Simulation summary

orthorhombic SrRuO3 (Pnma, orthorhombic), transition: Curie
functional: r2SCAN fit to orders, Monte Carlo
Curie temperature by the fit to orders: 582 K
experimental value: Curie temperature = 165 K (orthorhombic perovskite, GdFeO3 type, bulk)

monoclinic Sc4Te5S (C2/m, monoclinic)
functional: HSE06 hybrid DFT
calculated band gap: 0.00 eV

orthorhombic ErRhGe (Pnma, orthorhombic)
functional: r2SCAN meta-GGA
formation energy: -1.08 eV per atom

orthorhombic Y2SbS (Pnma, orthorhombic)
functional: DFT (PBEsol)
magnetic moment: 0.00 μB per atom

Zr5Ga3 (I4/mcm), (211) surface
functional: r2SCAN meta-GGA
surface energy: 1.85 J/m²

orthorhombic Li2FeAlO4 (C2221, orthorhombic), element: Fe
functional: PBEsol+U+V (U and V by linear response)
largest moment of an atom by PBEsol+U+V: 3.70 μB

orthorhombic Sc7Ga2Te2 (Imm2, orthorhombic)
functional: r2SCAN meta-GGA
largest atomic moment: 0.32 μB
magnetisation: 0.00 T
size of the spin polarisation at Fermi level: 0.00 %
lead of parallel spins over the best other order: -9 meV per magnetic atom

monoclinic Ag2HgSiTeSe3 (Cm, monoclinic)
functional: r2SCAN+rVV10
volume: 26.4 Å³ per atom

monoclinic Mg2CdSe3 (C2/c, monoclinic)
functional: r2SCAN+rVV10
bulk modulus: 70 GPa

cubic ScCoNiSn(331) surface (F-43m, cubic)
functional: r2SCAN meta-GGA
surface energy: 1.73 J/m²

LaTaON2 (Fmmm)
functional: HSE06 hybrid DFT
magnetic moment: 0.00 μB per atom

monoclinic Ca16Ge16PN31(11-1) surface (C2, monoclinic)
functional: r2SCAN meta-GGA
surface energy: 1.29 J/m²